Computed values

LDA run on InGaNAs [#156] finished: elastic-constant Debye temperature T_D = 323.7 K
PBEsol run on Pt finished: elastic-constant Debye temperature T_D = 239.9 K [experimental value: Debye temperature 234 K (0 K)]
PBEsol run on InGaAlAs3 [#156] finished: elastic-constant Debye temperature T_D = 304.4 K
MACE-MPA-0 (machine-learned potential) run on paraelectric hexagonal YGaO3 finished: elastic-constant Debye temperature T_D = 509.7 K
PBEsol run on Sc3AlN4 [#47] finished: elastic-constant Debye temperature T_D = 927.0 K
PBEsol run on In3GaNAs3 [#25] finished: elastic-constant Debye temperature T_D = 257.9 K
PET-OMat-S (machine-learned potential) run on CoSi2 [#139] finished: elastic-constant Debye temperature T_D = 429.2 K [experimental value: CoSi2 (Fm-3m): Debye temperature 520 K (calorimetric, low-temperature specific heat)]
PET-MAD-S 1.6 (machine-learned potential) run on PtAu [#187] finished: elastic-constant Debye temperature T_D = 171.2 K
r²SCAN run on SiGe [#187] finished: elastic-constant Debye temperature T_D = 475.2 K
r²SCAN run on Ni [Fm-3m] finished: elastic-constant Debye temperature T_D = 509.7 K [experimental value: Debye temperature 456 K (bulk)]
PBEsol run on Ga2AlSbAs2 [#119] finished: elastic-constant Debye temperature T_D = 311.0 K
PBEsol run on AgSbS2 [R3m] finished: elastic-constant Debye temperature T_D = 202.1 K
MACE-MPA-0 (machine-learned potential) run on ScSbO3 [#160] finished: elastic-constant Debye temperature T_D = 375.6 K
SevenNet-0 (machine-learned potential) run on SnGe8Si [Cm] finished: elastic-constant Debye temperature T_D = 187.8 K
PBEsol run on Ga2AlSb3 [#119] finished: elastic-constant Debye temperature T_D = 263.2 K
PBEsol run on BaAlGa [#187] finished: elastic-constant Debye temperature T_D = 256.9 K